Calculations on SiCl4 on θ-TaN(0001), clean Ta-terminated slab (coverage 1.12 per nm², intact) with r²SCAN+rVV10 (remark: the surface is metastable, as it has a lower form; at best metastable, as a reacted form is lower in r2SCAN+rVV10) yield a shortest bond from adsorbate Cl to surface Ta of 2.69 Å and a largest change in Si-Cl bond length on adsorption of 0.036 Å.

Calculations on SiCl4 adsorbed on bare TaC(100) (coverage 0.78 per nm², intact) with rev-vdW-DF2 yield a shortest bond from adsorbate Cl to surface Ta of 2.50 Å.